First-principles data

Within HSE06 hybrid DFT, Nb1 Ni2 Rh1 (P4/mmm) is found to have a density of states N(E) averaged over approximately EF ± 0.2 eV of 0.201 states/eV per atom, an avg. Fermi velocity vF of 4.215 10⁵ m/s, a shear modulus (VRH average) of 122.6 GPa, a Hill Young's modulus EH of 315.5 GPa, a C11 of 381.5 GPa and a C12 of 207.2 GPa.

Within v2-sregTM, Mn2AgSnS4 (I-4) is found to have a density of states N(E) averaged over approximately EF ± 0.2 eV of 0.598 states/eV per atom and a highest spin moment of any atom of 4.099 Bohr magnetons.

Within r2SCAN meta-GGA, Ag4 In3 (I4/mmm) (remark: doubtful) is found to have a density of states N(E) averaged over approximately EF ± 0.2 eV of 0.262 states/eV per atom.

Cu2S3 (R-3m) was studied in HSE06+D3(BJ), where its density of states N(E) averaged over approximately EF ± 0.2 eV equals 0.387 states/eV per atom.

Within HSE06 hybrid DFT, Ga2 Hf1 Zn1 (P4/mmm) is found to have a density of states N(E) averaged over approximately EF ± 0.2 eV of 0.225 states/eV per atom and an avg. Fermi velocity vF of 9.941 10⁵ m/s.

Co2 Mo3 Ni1 Si3 (P3m1) (+2% uniaxial strain along [1-100]) was studied in HISS, where its density of states N(E) averaged over approximately EF ± 0.2 eV equals 0.437 states/eV per atom, its ΔE vs. the undeformed cell equals 2.685 meV atom⁻¹ and its uniaxial stress (+ tensile, − compressive) equals 2.791 GPa.

C15 CaIr2 (Fd-3m) was studied in r²SCAN+rVV10, where its density of states N(E) averaged over approximately EF ± 0.2 eV equals 0.895 states/eV per atom.

Al2 C2 Cr3 Nb1 (P3m1) (-1% biaxial strain in the (0001) plane) was studied in r2SCAN meta-GGA (remark: doubtful: the average over energy may be far from the value at the Fermi level itself, and can even change the other way), where its density of states N(E) averaged over approximately EF ± 0.2 eV equals 0.633 states/eV per atom.

Ga2 Ir4 Mg1 V1 (P4/mmm) was studied in DFT (PBEsol), where its density of states N(E) averaged over approximately EF ± 0.2 eV equals 0.777 states/eV per atom, its spin polarisation near the Fermi level equals 72.25 %, its highest spin moment of any atom equals 0.912 Bohr magnetons, its spin-orbit-induced magnetic anisotropy energy (positive for an easy axis) equals 0.328 meV atom⁻¹, its magnetocrystalline anisotropy energy density (positive for an easy axis) equals 3.804 MJ/m³ and its M_orb for the most magnetic atomic species equals 0.000 Bohr magnetons.

Within DFT-LDA, Au3 Hf1 Rh1 Ti1 (P4mm) is found to have a density of states N(E) averaged over approximately EF ± 0.2 eV of 0.754 states/eV per atom.

Rh1 Sr2 Zn1 (Amm2) was studied in TM, where its density of states N(E) averaged over approximately EF ± 0.2 eV equals 0.545 states/eV per atom and its avg. Fermi velocity vF equals 4.043 10⁵ m/s.

Within r2SCAN meta-GGA, C1 Pb2 Sn1 (Ama2) is found to have a density of states N(E) averaged over approximately EF ± 0.2 eV of 0.296 states/eV per atom.